Computed values

| compound | space group | method | remark | mixing enthalpy with respect to Cmcm Cs$_2$PbO$_3$ and Cmcm K$_2$PbO$_3$ [meV per atom] |
|---|---|---|---|---|
| Cs3KPb2O6 | Pm | DFT-LDA | doubtful: it includes the strain energy of another functional's geometry | 5.262 |
| monoclinic CsKPbO$_3$ | P2$_1$/m | GGA-PBEsol | doubtful: the cell and its end members may not have kept one structure | -19.75 |